Crystal; Case; Method; Remark; per-molecule reaction energy ΔEr (from the uncoated surface and gaseous reactant, ΔEr < 0 favorable) [eV]
clean Pt(111); ordered monolayer of the phosphonic acid C11H26NO3P (R-PO(OH)2 → RPO3H* + ½ H2, R = 11-aminoundecyl), surface density 5 molecules per nm², 1 in each cell; r²SCAN+rVV10 on rev-vdW-DF2 geometries; "not checked against measurements; includes a rearrangement of the surface"; -2.03